Simulation summary

HSE gives Li2BeO2 [P42/nmc] a computed least direct gap of 7.20 eV.
r²SCAN gives defect chalcopyrite ZnGa₂Se₄ [I4̄, No. 82] a formation energy of -0.77 eV/atom.
r²SCAN+U+rVV10 gives NdNi₂SbO₆ [P6₃/m, No. 176] (remark: 4f moments left out) a magnetic moment of 0.00 μB/atom.
r²SCAN gives TiGe2N4 [R-3m] a formation energy of -0.62 eV/atom.
r²SCAN gives TiRuO₄ [P2/c, No. 13] a largest atomic moment of 1.05 μB, a magnetisation of 0.00 T and a lead of parallel spins over the best other order of -17 meV per magnetic atom.
r²SCAN gives PdZrO₃ [P1̄, No. 2] a density of 6.80 g/cm³ and an energy above competing phases of 67 meV/atom.
r²SCAN predicts that Fe₃ReO₈ [P1, No. 1] has a bulk modulus of 29 GPa.
r²SCAN predicts that LaCu₂InO₅ [P1, No. 1] has a computed least direct gap of 0.57 eV.
r²SCAN predicts that Mn₃Fe(101̄7) [R3̄m, No. 166] has a work function of 4.26 eV.
r²SCAN+U+rVV10 gives BiCoGeO5 [Pbam] (remark: the magnetic order is undecided) a magnetic moment of 0.38 μB/atom.
r²SCAN predicts that Fe₃Te [P6₃/mmc, No. 194] has a volume of 15.8 Å³/atom.
HSE gives Cs₂ZnGe₄S₁₀ [I4̄, No. 82] a computed band gap of 3.78 eV.